Simulation summary

non-crystalline In–Ga–Zn oxide with [In]:[Ga]:[Zn] = 10:1:1, O atom (bonded to 3 In and 1 Zn at 1.95 to 2.38 Å), defect-free, melt-quenched sample 4
functional: r2SCAN with semicore states
remark: such values missed their lab check; a learned potential made the glass
quadrupole coupling C_Q of ¹⁷O: 2.46 MHz

InGaZnO$_{4}$ (amorphous, quench rate = 270 K/ps), O atom (bonded to 2 Ga and 1 Zn; 2.95 Å from the defect) at an O vacancy holding two H (charge 0; as two H on metals; the missing O was bonded to 2 Ga and 1 Zn; nearest metals Zn at 1.8 Å, Ga at 2.0 Å, Ga at 2.2 Å, In at 3.6 Å and Zn at 3.7 Å)
functional: r2SCAN
remark: such values missed their lab check; a learned potential made the glass; includes a lasting rearrangement of the glass
quadrupole coupling C_Q of ¹⁷O: -5.04 MHz
field-gradient asymmetry η: 0.62

non-crystalline In–Ga–Zn oxide with [In]:[Ga]:[Zn] = 2:2:1, O atom (bonded to 2 Ga and 1 Zn at 1.84 to 2.02 Å), defect-free, melt-quenched sample 5
functional: LAK on r2SCAN geometries
remark: such values missed their lab check; a learned potential made the glass
quadrupole coupling C_Q of ¹⁷O: 5.25 MHz

non-crystalline In–Ga–Zn oxide with [In]:[Ga]:[Zn] = 2:1:1, O atom (bonded to 3 In and 1 Zn; 3.33 Å from the defect) at interstitial H (charge -1; as a hydroxyl; nearest metals In at 2.6 Å, In at 2.7 Å, Zn at 2.8 Å, Ga at 2.8 Å and Zn at 3.2 Å)
functional: r2SCAN
remark: such values missed their lab check; a learned potential made the glass; it may ionize in a larger cell; metals trap two of the electrons, and in HSE06 such forms are almost never as stable as charge +1
quadrupole coupling C_Q of ¹⁷O: -2.71 MHz
field-gradient asymmetry η: 0.38

a-InZnO (In:Zn = 1:3), O atom (bonded to 2 In and 2 Zn; 2.75 Å from the defect) at an O vacancy holding one H (charge +1; as H on metal; the missing O was bonded to 2 In and 1 Zn; nearest metals Zn at 1.8 Å, In at 2.1 Å, Zn at 2.7 Å, In at 2.7 Å and Zn at 2.9 Å)
functional: r2SCAN
remark: such values missed their lab check; a learned potential made the glass; includes a lasting rearrangement of the glass; the sign means little, as η is near 1
quadrupole coupling C_Q of ¹⁷O: 1.24 MHz
field-gradient asymmetry η: 0.98

non-crystalline In–Ga–Zn oxide with [In]:[Ga]:[Zn] = 1:3:2, O atom (bonded to 1 In and 3 Zn at 1.94 to 2.17 Å), defect-free, melt-quenched sample 1
functional: HSE06 on r2SCAN geometries
remark: such values missed their lab check; a learned potential made the glass
quadrupole coupling C_Q of ¹⁷O: 1.51 MHz

amorphous In-Ga-Zn oxide (In:Ga:Zn = 1:4:1), O atom (bonded to 2 In and 2 Ga; 3.11 Å from the defect) at an O vacancy (charge +2; the missing O was bonded to 2 In and 1 Ga; nearest metals Ga at 2.2 Å, In at 2.5 Å, In at 2.6 Å, Ga at 3.1 Å and In at 3.4 Å)
functional: r2SCAN
remark: such values missed their lab check; a learned potential made the glass
quadrupole coupling C_Q of ¹⁷O: -2.46 MHz
field-gradient asymmetry η: 0.35

non-crystalline In–Ga–Zn oxide with [In]:[Ga]:[Zn] = 2:1:2, O atom (bonded to 1 In and 2 Zn; to 2 In and 1 Zn without the defect; 3.91 Å from the defect) at an O vacancy holding one H (charge -1; as H on metal; the missing O was bonded to 1 In, 1 Ga and 1 Zn; nearest metals Ga at 1.8 Å, Zn at 2.0 Å, In at 2.5 Å, Zn at 3.0 Å and Zn at 3.3 Å)
functional: r2SCAN
remark: such values missed their lab check; a learned potential made the glass; it may ionize in a larger cell; metals trap two of the electrons, and in HSE06 such forms are almost never as stable as charge +1; includes a lasting rearrangement of the glass
quadrupole coupling C_Q of ¹⁷O: 3.75 MHz
field-gradient asymmetry η: 0.85

a-GaZnO (Ga:Zn = 1:1), O atom (bonded to 1 Ga and 3 Zn; 3.18 Å from the defect) at interstitial H (charge -1; as H on metal; nearest metals Zn at 1.6 Å, Ga at 2.2 Å, Ga at 2.4 Å, Ga at 2.9 Å and Ga at 3.0 Å)
functional: LAK on r2SCAN geometries
remark: such values missed their lab check; a learned potential made the glass; usually not the lowest form at this charge
quadrupole coupling C_Q of ¹⁷O: 2.08 MHz

amorphous In-Ga-Zn oxide (In:Ga:Zn = 1:1:4), O atom (bonded to 1 Ga and 3 Zn; 3.56 Å from the defect) at an O vacancy holding one H (charge +1; as H on metal; the missing O was bonded to 4 Zn; nearest metals Zn at 1.9 Å, Zn at 2.1 Å, Zn at 2.4 Å, Zn at 2.8 Å and Zn at 2.9 Å)
functional: r2SCAN
remark: such values missed their lab check; a learned potential made the glass
quadrupole coupling C_Q of ¹⁷O: 1.91 MHz
field-gradient asymmetry η: 0.75

amorphous In-Ga-Zn oxide (In:Ga:Zn = 4:1:1), O atom (bonded to 3 In and 1 Zn; 3.16 Å from the defect) at an O vacancy holding one H (charge +1; as H on metal; the missing O was bonded to 3 In and 1 Ga; nearest metals In at 2.2 Å, In at 2.2 Å, In at 2.3 Å, Ga at 2.4 Å and In at 3.1 Å)
functional: HSE06 on r2SCAN geometries
remark: such values missed their lab check; a learned potential made the glass
quadrupole coupling C_Q of ¹⁷O: 2.98 MHz

amorphous Ga-Zn oxide (Ga:Zn = 1:5), O atom (bonded to 1 Ga and 2 Zn; 3.77 Å from the defect) at interstitial H (charge -1; as a hydroxyl; nearest metals Zn at 2.4 Å, Zn at 2.4 Å, Zn at 2.6 Å, Zn at 2.6 Å and Zn at 2.7 Å)
functional: r2SCAN
remark: such values missed their lab check; a learned potential made the glass; metals trap two of the electrons, and in HSE06 such forms are almost never as stable as charge +1; includes a lasting rearrangement of the glass
quadrupole coupling C_Q of ¹⁷O: 4.66 MHz
field-gradient asymmetry η: 0.54